- 4H-carborundum, magnesium–carbon defect pair (MgSi–CSi), 4H polytype, charge +1, spin 3/2, on the hexagonal site of Si and the quasi-cubic site of Si, about Cs symmetry, nucleus: C with 3 Si at 1.85 to 1.87 Å, with the most spin: r2SCAN on HSE06 geometries (remark: in a test radical the isotropic part was over 25% off the all-electron value) ¹³C Fermi contact term a 54.1 MHz, axial component b of the carbon-13 hyperfine tensor (A∥ = a + 2b) 20.2 MHz